Calculated properties

compound; space group; case; experiment; functional; calculated minimum vertical band gap [eV]
TiO2; P42/mnm; on the lattice of SnO2; unstrained TiO2 (anatase, I41/amd): smallest direct gap = 3.5 eV; HSE06; 2.908
Ag2GePbTe4; Ama2; under biaxial strain of -0.8% in the (001) plane; -; HSE06@PBE; 1.001
zinc-blende cadmium(II) telluride; -; with the lattice vectors of HgTe; unstrained CdTe (zinc blende, F-43m): band gap = 1.5 eV; PBEsol; 0.718
IMgS2Sc; I-4m2; -; -; GW (G₀W₀@PBE); 3.979